1. potassium dibromotetranitroplatinate(IV) (K₂Pt(NO₂)₄Br₂) [P2₁/c, no. 14]: r2SCAN meta-GGA rms atomic displacement of potassium per Cartesian direction at 0 K 0.066 Å, rms atomic displacement of platinum per Cartesian direction at 0 K 0.034 Å, rms atomic displacement of nitrogen per Cartesian direction at 0 K 0.059 Å, rms atomic displacement of bromine per Cartesian direction at 0 K 0.051 Å, rms atomic displacement of oxygen per Cartesian direction at 0 K 0.077 Å
2. CaCuSF [P4/nmm]: r2SCAN meta-GGA rms atomic displacement of calcium per Cartesian direction at 0 K 0.049 Å, rms atomic displacement of copper per Cartesian direction at 0 K 0.056 Å, rms atomic displacement of sulfur per Cartesian direction at 0 K 0.051 Å, rms atomic displacement of fluorine per Cartesian direction at 0 K 0.059 Å